TiSn2SSe5 (P3m1) (on the lattice of HfSn2SSe5) was studied in rev-vdW-DF2 (remark: doubtful: the gap is so narrow that the bands may be inverted), where its CBM effective mass equals 0.54 mₑ.
C3H6N8 (P-1) (pressurized to 1 GPa) was studied in HSE06+D3(BJ), where its CBM effective mass equals 3.64 mₑ.
InB2N3 (P63/m) (pressurized to 2 GPa) was studied in vdW-DF2, where its CBM effective mass equals 0.35 mₑ.
Within optB88-vdW, CsRbAgBi (Ama2) is found to have a CBM effective mass of 0.17 mₑ.